First-principles data

crystal & symmetry & functional & result \\
\hline
TlIn3F10 & Pmma, orthorhombic & r²SCAN & mean Tl Bader volume 29.8 Å3; mean In Bader volume 10.8 Å3; mean F Bader volume 14.4 Å3 \\
BaGeTeO6 & P312, trigonal & r²SCAN & mean Ba Bader volume 25.9 Å3; mean Ge Bader volume 6.2 Å3; mean Te Bader volume 8.7 Å3; mean O Bader volume 15.2 Å3 \\
CoAlPaO6 & P312 & r2SCAN+U & mean Co Bader volume 6.5 Å3; mean Al Bader volume 3.1 Å3; mean Pa Bader volume 15.5 Å3; mean O Bader volume 12.0 Å3 \\
BaTeF6 & C2/m, monoclinic & r²SCAN & mean Ba Bader volume 26.8 Å3; mean Te Bader volume 13.2 Å3; mean F Bader volume 18.2 Å3 \\
YSc4Pt5 & P4/mmm, tetragonal & r²SCAN & mean Y Bader volume 14.6 Å3; mean Sc Bader volume 10.0 Å3; mean Pt Bader volume 25.7 Å3 \\
C15H10BrClO2S & P-1, triclinic & r2SCAN+rVV10 & mean C Bader volume 10.5 Å3; mean H Bader volume 6.6 Å3; mean O Bader volume 16.6 Å3; mean S Bader volume 15.6 Å3; mean Br Bader volume 34.8 Å3; mean Cl Bader volume 31.2 Å3 \\
Zr4NiP & P4/mcc & r²SCAN & mean Zr Bader volume 18.1 Å3; mean Ni Bader volume 18.9 Å3; mean P Bader volume 20.2 Å3 \\
Rb2PdPu3O12 & R-3, rhombohedral & r2SCAN+U & mean Rb Bader volume 31.4 Å3; mean Pd Bader volume 10.9 Å3; mean Pu Bader volume 14.2 Å3; mean O Bader volume 16.2 Å3 \\
Tm2(C2O4)3·6H2O & P-1, triclinic & r2SCAN+rVV10 & mean Tm Bader volume 11.8 Å3; mean H Bader volume 2.0 Å3; mean C Bader volume 4.4 Å3; mean O Bader volume 15.6 Å3 \\
SmPd2Si2 & I4/mmm, tetragonal & r²SCAN & mean Sm Bader volume 17.8 Å3; mean Pd Bader volume 18.8 Å3; mean Si Bader volume 15.7 Å3 \\
BaMg2In3 & Cmcm, orthorhombic & r²SCAN & mean Ba Bader volume 32.6 Å3; mean Mg Bader volume 8.6 Å3; mean In Bader volume 41.1 Å3 \\
CuAu2F6 & C2/c, monoclinic & r²SCAN & mean Cu Bader volume 9.1 Å3; mean Au Bader volume 18.5 Å3; mean F Bader volume 13.5 Å3 \\